First-principles data

Ca8PN4 in F-43m, #216 by HSE06 → computed band gap 0.00 eV
(001) intermetallic Y6AuAg5 surface in P2/m, #10, 15.2 Å thick layer by HSE06 → computed band gap 0.00 eV